{"formula": "hexagonal TeTl₂", "sg": "P6₃/mmc, hexagonal", "xc": "r2SCAN+rVV10", "magnetization M [μB per atom]": 0.0}
{"formula": "monoclinic CaIn₂Pb₂", "sg": "C2/m, monoclinic", "xc": "r²SCAN", "magnetization M [μB per atom]": 0.0}
{"formula": "monoclinic Cu₃P₈Si₅", "sg": "C2, monoclinic", "xc": "r²SCAN", "magnetization M [μB per atom]": 0.0}
{"formula": "trigonal Bi₂KPd₃Te₂", "sg": "P3̄m1, trigonal", "xc": "r2SCAN+rVV10", "magnetization M [μB per atom]": 0.0}